Simulation summary

At the PBEsol level, Ga2 S1 Se1 Te1 (Cc, no. 9) (+3% shear strain between [010] and [001]) (remark: doubtful) shows a mean electron mass of 0.34 electron masses.
According to HSE06+D3(BJ), Mo2 Nb1 Se4 Te2 (P3m1, no. 156) has a density of states within about 0.2 eV of the Fermi level of 0.104 states/eV per atom, a spin polarisation near the Fermi level of -17.17 % and a largest spin moment on one atom of 0.386 μB.